Simulation summary

Compound & Case & Functional & Remark & O–Si bond length [Å] & Surface–adsorbate O–Sn bond length [Å] \\
\hline
a-SiO₂ (4.1 OH/nm²) & surface O atom (bonded to Si, and to Sn of the adsorbate; 0.3 Å below the adsorbate-free surface's top heavy atom; one of 2 alike) beside the adsorbed product of the step O-H* + O-SnBr3* → (O)2SnBr2* + HBr (earlier: SnBr4 binds at O-H and loses Br as HBr), surface coverage 0.69 nm⁻² & r2SCAN+rVV10 & one small patch, and a learned potential made the glass; the surface is metastable, as it has a lower form; the product may have lower forms & 1.62 & 1.95 \\